First-principles data

Crystal  Space group  System  Functional  Remark  Result
Mo3VS3Se5  P3m1, trigonal  Te_{Se} defect (site 4 of 5), sublattice concentration 1/15  r²SCAN+D3(BJ)  -  substitution energy 0.86 eV
Au6Ag5In  Immm, orthorhombic  -  HSE06  doubtful: it includes the strain energy of another functional's geometry  formation energy -0.09 eV/atom
Ta5W4Ru  -  film with its surfaces parallel to the (110) planes, ~9 Å thick, outermost Ru replaced by Cu  HSE06  -  density of states within about 0.2 eV of the Fermi level 0.564 states/eV per atom
AlB2P2As  -  film with its surfaces parallel to the (100) planes, slab thickness of about 9 Å, indexed in the ordered cell, As atoms nearest the surface replaced with N  LDA  -  work function 5.01 eV
TaNbWAl9  Fmm2  Si substituting for Al (next to 8 Al, 2 Nb, 1 Ta and 1 W), 1 in 27  r²SCAN+SOC  -  substitution energy 0.76 eV
BeSb2  C2/c, monoclinic  -  r²SCAN0  -  calculated widest gap near the Fermi level 1.394 eV; calculated gap between filled and empty levels 1.394 eV
Au3In2Sb  Cmcm  (010) surface, 7.4 Å film  HSEsol  -  work function 4.29 eV
rhombohedral bismuth ferrite  R3c, rhombohedral  Cr_{Bi} defect, sublattice concentration 1/8  mBEEF  -  calculated widest gap near the Fermi level 1.713 eV; calculated gap between filled and empty levels 1.713 eV
Y2Rh2In(010) slab  Immm, orthorhombic  5.8 Å thick  SevenNet-l3i5 (machine-learned potential)  -  surface energy 1.21 J/m2
VMoSiGe3  Cm, monoclinic  -  rSCAN  doubtful: it includes the strain energy of another functional's geometry  energy of mixing from VMoGe4 and VMoSi4 in the Cmme structure 22.44 meV/atom
ScCo2ZnGe2  P-3m1  -  r2SCAN  -  density of states within about 0.2 eV of the Fermi level 0.558 states/eV per atom
YAlN2(010) slab  Pna21, orthorhombic  3.5 Å thick  sX-LDA  doubtful: it includes the strain energy of another functional's geometry  surface energy 1.48 J/m2
chalcopyrite copper gallium telluride  I-42d, tetragonal  Mn_{Cu} defect, sublattice concentration 1/8  PBEsol+DMFT  -  largest lasting moment of a d shell in the paramagnet 4.758 μB; largest instantaneous moment of a d shell 4.785 μB
Y4P4TeSe3  Cm, monoclinic  -  BLYP  doubtful: it includes the strain energy of another functional's geometry  formation energy -1.28 eV/atom
Ti3Co2Cu3  P-62m, hexagonal  -  SevenNet-l3i5 (machine-learned potential)  doubtful: it relaxed to a cell whose proportions differ from the given one's by over 8%  lowest optical phonon at the zone centre (negative if imaginary) 96.19 cm⁻¹
Pd3Au4  Immm, orthorhombic  -  r2SCAN  -  lattice constant a 2.901 Å; lattice constant b 3.925 Å; lattice constant c 20.11 Å
KBa2BiO  P2/m, monoclinic  S_{O} defect, sublattice concentration 1/6  RS-DDH  -  calculated widest gap near the Fermi level 0.814 eV; calculated gap between filled and empty levels 0.814 eV
TlMo2O2Cl7  Pmmn, orthorhombic  -  rev-vdW-DF2  -  largest spin moment on one atom 0.791 μB
Pd8In  -  film with its surfaces parallel to the (110) planes, thickness ≈ 12 Å, indexed as {100} in the underlying cubic cell, Pt substituted for the outermost Pd  HSE06  -  work function 5.71 eV
MnCoGe  P31m, trigonal  V_{Ge}⁰ defect (next to 3 Co and 6 Mn), 27-atom host supercell  PBEsol  -  density of states within about 0.4 eV of the Fermi level 0.698 states/eV per atom; spin polarisation near the Fermi level -24.01 %; net spin moment of the cell 35.98 μB; largest spin moment on one atom 3.248 μB
Mg2Ga2AlVS6Se2  Cm  -  PBEsol  -  formation energy -0.88 eV/atom
TaNb2WS8  Imm2, orthorhombic  Ta_{Nb}⁰ defect, 24-atom host supercell  TASK  doubtful: the cells may differ in a second way, such as a distortion that only some of them made, so their differences needn't come from the stated change  density of states within about 0.4 eV of the Fermi level 0.445 states/eV per atom
ordered In0.2Al0.8N(100) slab  I-4, tetragonal  7.1 Å thick  LDA  doubtful: it includes the strain energy of another functional's geometry  surface energy 3.63 J/m2
Bi2SSe2(010) slab  Pnma, orthorhombic  8.1 Å thick  vdW-DF2  -  ionization potential 5.90 eV